First-principles data

compound; symmetry; case; method; remark; result
β-Si3N4; #176; silver substitutional on silicon, charge -2, spin 1/2, about Cs symmetry, nucleus: Ag with 4 N at 2.04 to 2.09 Å, part of the defect and with the most spin; r2SCAN on HSE06 geometries; -; integrated spin magnetization in the atom's Voronoi volume 0.391 electrons
α-cristobalite SiO2(101) with 4.9 single silanols per nm²; -; "S atom (in HNiS; bonded to H and Ni; accepting an H bond from O) of the adsorbed product of the step O-Ni(C5H5)* + H2S → O-Ni(SH)* + CpH (earlier: NiCp2 binds at O-H and loses Cp as CpH), coverage 0.61 per nm²"; r2SCAN ΔSCF on r2SCAN+rVV10 geometries; "not checked against measurements; the product may have lower forms"; "ΔBE(S 2p3/2) vs. gas-phase H2S (reference S bonded to 2 H) -1.63 eV; initial-state term of ΔEB(S 2p3/2) relative to S attached to 2 H in H2S gas 0.39 eV; screening contribution to the S 2p3/2 binding energy shift with respect to S bound to 2 H atoms in gaseous H2S -2.02 eV"
cubic RuSi; #221; vanadium diffusion by exchange with a vacancy, occupying the Si lattice site, associated with a missing Si atom; RPBE on r2SCAN geometries; "not checked against measurements; the lone guest isn't fully relaxed; a moment differs between the k-meshes"; vacancy–solute binding energy, positive for attraction 0.14 eV
corundum (Al2O3); -; ruthenium in an interstitial position, charge +1, spin 1/2, about Ci symmetry, nucleus: Ru with 6 O at 2.08 to 2.23 Å and 2 Al at 2.23 to 2.24 Å, part of the defect and with the most spin; PBEsol on HSE06 geometries; "not checked against measurements; the sign means little, as η is near 1"; ¹⁰¹Ru quadrupole coupling constant CQ -126 MHz
cleavage of the Si–H bond in Si(SiH3)F2-H (Si cluster model) by aqueous NH2O⁻; -; 3 extra explicit H2O, [etchant] = 1 M, associative pathway; ωB97M-V/SMD//B3LYP-D4; this method missed its lab check; "ΔG‡ at 25 °C (maximum rise in G from the reactants or any prior on- or off-path minimum) 59.5 kJ/mol; log10 of the reaction rate per bond in 1/s from the Eyring equation at 25 °C with 1 M etchant 2.4"
amorphous indium-gallium oxide (1:5 In:Ga); -; "Ga atom (neighbours O at 1.90, 1.91, 1.97, 2.00 and 2.03 Å; H at 2.02 Å; nearest metal Ga at 2.81 Å; 1.86 Å from the defect) at an O vacancy holding one H (charge 0; as H on metal; the missing O was bonded to 3 Ga; nearest metals Ga at 1.9 Å, Ga at 1.9 Å, Ga at 2.5 Å, Ga at 3.3 Å and Ga at 3.5 Å)"; HSE06 on r2SCAN geometries; "a learned potential made the glass; this form is never the stable one in HSE06"; "local s spin magnetization inside the PAW sphere 0.004 electrons; atomic p spin population (PAW sphere) 0.004 electrons; d component of the site-projected spin magnetisation (PAW sphere) 0.002 electrons"
the reaction PH3* → PH2* + H* on Al/Cu-terminated η2-CuAl(001) (axes b < c < a); -; -; rev-vdW-DF2; not checked against measurements; ΔE_rxn (species adsorbed separately) -0.79 eV
monoclinic HfO2; P21/c; In on Hf's site next to Nb on Hf's site, net spin 1 μB at charge +1 and 0 μB at charge 0; DD-r2SCAN; -; "generalised configuration coordinate offset ΔQ between the +1 and 0 charge states 3.35 amu^½ Å; largest atomic displacement between the +1 and 0 charge states 0.17 Å"
AlN; -; defect pair of a nitrogen-site vacancy and a gallium substitutional on aluminum, charge -2, spin 1/2, about Cs symmetry, nucleus: N with 4 Al at 1.86 to 1.94 Å, 3.55 Å from the atom with the most spin, mean of 2 alike; r2SCAN on HSE06 geometries; in a test radical the isotropic part was over 25% off the all-electron value; "a_iso(¹⁴N) 28.0 MHz; ¹⁴N anisotropic hyperfine constant b (A∥ = a + 2b) 2.39 MHz"
amorphous indium-gallium oxide (1:2 In:Ga); -; "O atom (bonded to 1 In and 2 Ga; 3.17 Å from the defect) at an O vacancy (charge 0; the missing O was bonded to 3 Ga; nearest metals Ga at 1.5 Å, In at 2.2 Å, Ga at 2.8 Å, Ga at 2.9 Å and Ga at 3.4 Å)"; DFT (r2SCAN); "not checked against measurements; a learned potential made the glass; with the core hole its sign may differ"; "initial-state O 1s core-level binding energy shift relative to the O average in the defect-free film -0.27 eV; initial-state contribution to the O 1s binding energy shift, referenced to the same atom with no defect present -0.42 eV"
amorphous indium-zinc oxide (1:2 In:Zn); -; "Zn atom (bonded to 4 O; 3.90 Å from the defect) at an O vacancy with one H 4.2 Å away (charge -1; as H on metal; the missing O was bonded to 2 In and 2 Zn; the metals nearest to the vacant site are In at 1.6 Å, Zn at 2.0 Å, Zn at 2.5 Å, In at 3.1 Å and Zn at 3.3 Å)"; HSE06 on r2SCAN geometries; "such values missed their lab check; a learned potential made the glass; it may ionize in a larger cell; metals trap two of the electrons, and in HSE06 such forms are almost never as stable as charge +1"; ⁶⁷Zn quadrupole coupling C_Q (eQV_zz/h) 17.2 MHz
atomic Cl adsorbed on bare diamond(100), with symmetric dimers (2×1); -; coverage of 0.99 × 10¹⁴ cm⁻²; r2SCAN+rVV10; -; change in vacuum level on adsorption 0.10 eV
zinc-blende GaP; F-43m; P on Ga's site, charge 0, C3v symmetry, local vibrational mode: the 3rd highest of 3, mostly of atoms other than the defect's P, in a phonon gap; DFT (r2SCAN); its lab check passed, but had no case like this; "ν_harm 306 cm-1; harmonic wavenumber for a supercell of 64 lattice sites with single-k-point sampling 306 cm-1"
H:Si(111) surface; -; reaction SnCl2(g) + H* → SnHCl2* (insertion in a surface bond) at a surface Si atom, simulation cell of area 1.15 nm²; HSE06-D3(BJ)//r2SCAN+rVV10 with a ωB97M-V cluster correction; not checked against measurements; "E_ads before reaction (negative = bound) -0.54 eV; energy change on forming the product from the separated reactants -0.55 eV"
Ni(CH3N(CH3)CH2CHN(CH3)CH3) adsorbed on Ni/Si-terminated NiSi(010) (axes b < a < c); -; -; r2SCAN+rVV10//rev-vdW-DF2; the same calculation in rev-vdW-DF2 missed its lab check; formation energy relative to Ni(s), CH4(g), NH3(g) and H2(g) 3.80 eV
the reaction MoCp2Cl2(g) + 10/3 O3(g) → Mo(s) + Cl2(g) + 10 CO(g) + 5 H2(g); -; -; RPBE//rev-vdW-DF2; this method missed its lab check, putting depositions too far uphill; "ΔEel for the reaction -12.11 eV; thermodynamic driving force as ΔG of reaction at 200 °C, each gas at 1 bar -21.80 eV; thermodynamic driving force as ΔG of reaction at 300 °C, each gas at 1 bar -23.53 eV; thermodynamic driving force as ΔG of reaction at 400 °C, each gas at 1 bar -25.26 eV"
reaction Ir(CH2CHCHCH2)(Cp)* → Ir(cyclo[CCHCHCHCH])(CH2CHCHCH2)* + H* on Ir(211) precovered with 7.7 O per nm²; -; A = 1.82 nm²; harmonic transition-state theory on rev-vdW-DF2; "this method missed its lab check on clean surfaces' barriers; may be too fast, as any rise to the separated fragments isn't counted"; "log₁₀ of the forward rate constant kf (s⁻¹) at 200 °C 1.9; log₁₀ of the forward rate constant kf (s⁻¹) at 300 °C 3.7; log₁₀ of the forward rate constant kf (s⁻¹) at 400 °C 5.1; log10(reaction probability per collision from the gas) at 300 °C, site blocking by the layer ignored 0.0"
subsurface interstitial B under the Si/Ti-terminated C54-TiSi2(131) surface; -; axes a < b < c, 1.4 B atoms/nm², most stable site 2.15 to 4.3 Å deep; rev-vdW-DF2; this method missed its lab check on pure metals; "energy change on absorbing one boron atom from BH3 gas, leaving 3/2 H2 in the gas phase (negative if energy is released) -0.53 eV; energy relative to adsorbed B 0.29 eV"
bilayer of GaSe-type Ga2SSe (Se-Ga-Ga-S from the bottom) on GaSe in AbbA AbbA stacking; -; stacking written from the bottom layer up, anion sites capitalized, lattice mismatch fully accommodated by strain; rev-vdW-DF2; "not checked against measurements; sensitive to the choice of valence shells"; "energy referenced to the AbbA BccB configuration 64.13 meV per unit cell; vertical distance between the nearest atomic planes of adjacent layers 3.860 Å"
PH3 on unpassivated, bare Ru(10-10); -; molecular adsorption, coverage 1.09 nm⁻²; r2SCAN+rVV10; "this method missed its lab check; at best metastable, as a reacted form is lower in r2SCAN+rVV10"; binding energy to the surface (negative if bound) -1.92 eV
SiHI2 adsorbed on Si-terminated MnP-type RhSi(011) (axes b < a < c) precovered with 4.4 PF3 per nm²; -; 1.58 nm² cell; RPBE//rev-vdW-DF2; "the same calculation in rev-vdW-DF2 missed its lab check on clean surfaces; an adsorbed state may be short-lived"; adsorption energy difference from the bare surface (positive if weaker) 2.31 eV
gas-phase oxidative addition TaHCp2 + HI → TaH2Cp2I; -; -; ωB97M-V//ωB97X-D3(BJ); "this method missed its lab check on transition metals' reaction enthalpies; strong spin-orbit coupling is left out"; "heat of reaction ΔH at 298 K -211.5 kJ/mol; Gibbs free energy change for the reaction at 100 °C and 1 bar -145.8 kJ/mol; Gibbs free energy change for the reaction at 200 °C and 1 bar -127.7 kJ/mol; Gibbs free energy change for the reaction at 300 °C and 1 bar -109.5 kJ/mol; Gibbs free energy change for the reaction at 400 °C and 1 bar -91.3 kJ/mol"
hydroxylated wurtzite ZnO(0001), with 5.6 bridging OH per nm²; -; F atom (bonded to Zn of the surface) of intact adsorbed ClF3, coverage 0.92 per nm²; HSE06 ΔSCF on r2SCAN+rVV10 geometries; "not checked against measurements; the slab has an unscreened polarization field; partly dissociated, with a bond stretched by over 18%; at best metastable, as a reacted form is lower; a bond of the surface opens"; ΔBE(F 1s) vs. F bonded to Cl at 1.71 Å in ClF3(g) -5.44 eV
Ta(CH3)2(NH)Cl2* → Ta(CH3)(NH)Cl2* + CH3* on the N-terminated ε-TaN(10-11) surface; -; -; optB88-vdW//rev-vdW-DF2; the same calculation in rev-vdW-DF2 missed its lab check; ETS − EIS, with the adsorbed reactant as initial state 0.72 eV
the aqueous cleavage of the Si-N bond of SiF3-N(SiH3)2 (a cluster model of silicon nitride) by H2O2 (keeping its O-O bond); -; 3 further explicit waters, etchant at 1 mol/L, associative path; ωB97M-V/C-PCM//B3LYP-D4; this method missed its lab check; relative Gibbs energy of the post-reaction complex (25 °C, separated reactants as zero) 3.2 kJ/mol
ScCl3_ad on the Al3Sc(111) facet terminated by both Al and Sc and already bearing C2H5 at a surface density of 5.2 nm⁻²; -; A = 1.16 nm²; optB88-vdW//rev-vdW-DF2; "the same calculation in rev-vdW-DF2 missed its lab check on clean surfaces; it binds differently on the clean surface"; adsorption energy difference from the bare surface (positive if weaker) 1.68 eV
GaAs; -; defect pair of lithium in an interstitial position and a magnesium substitutional on gallium, charge 0, atom: Mg with 4 As at 2.52 to 2.60 Å and 1 Li at 2.89 Å, part of the defect; PBEsol ΔSCF on r2SCAN geometries; "such values missed their lab check, which had only other elements; one k-point can split like atoms by about 0.3 eV; the frozen core may make Mg's shifts 10 to 20% too large"; ΔEB(Mg 2p) relative to Mg_Ga (q = -1) 0.34 eV
rutile SnO2; -; defect pair of hydrogen in an interstitial position and a zinc substitutional on tin, ground-state structure at each charge state q; DD-r2SCAN; "the supercell may bias an open shell's anisotropy; not checked against measurements"; "P_min (q = 0), lowest principal value of the elastic dipole tensor Pij (P > 0 for expansion) -2.6 eV; intermediate eigenvalue of the elastic dipole tensor in charge state 0 (positive for lattice expansion) 2.9 eV; largest principal value of the elastic dipole tensor in charge state 0 (positive for lattice expansion) 13.6 eV"
adsorbed CO on clean ZrN(100); -; molecular adsorption, coverage 0.73 nm⁻²; rev-vdW-DF2; the program warned about an electronic state; minimum C-Zr distance between adsorbate C and surface Zr 2.26 Å
monoclinic ZrO2; -; defect pair of an yttrium substitutional on zirconium and a niobium substitutional on zirconium, ground-state structure at each charge state q; DFT (r2SCAN); not checked against measurements; "P_min (q = 0), lowest principal value of the elastic dipole tensor Pij (P > 0 for expansion) 0.6 eV; intermediate eigenvalue of the elastic dipole tensor in charge state 0 (positive for lattice expansion) 2.5 eV; largest principal value of the elastic dipole tensor in charge state 0 (positive for lattice expansion) 5.2 eV"
monoclinic Al7BN8; #8; iron in an interstitial position, ordered alloy, chemical potentials referenced to the elemental phases; hybrid DFT (HSE06); "a lower state may be missing; a hybrid suits this metal reservoir poorly; not checked against measurements"; "ΔEf(q = -1) with the Fermi energy at the VBM 7.29 eV; ΔEf(q = -2) with the Fermi energy at the VBM 11.60 eV; ΔEf(q = -3) with the Fermi energy at the VBM 16.53 eV"
the aqueous cleavage of the Si-O bond of Si(OH)3-OC2H5 (a cluster model of deposited SiO2) by water; -; 3 further explicit waters, in pure water, associative path; ωB97M-V/SMD//B3LYP-D4; "this method missed its lab check; in ωB97M-V/SMD it lies below a neighboring minimum, so is no barrier from that side"; "G(TS2, 2 H transfers) − G(separated reactants) at 25 °C 90.1 kJ/mol; relative free energy of TS3 (2 H transfers, 25 °C, isolated reactants = 0) 90.6 kJ/mol; G_rel of the 4th TS (Si–O bond-breaking step, 25 °C, separated reactants as reference) 52.9 kJ/mol"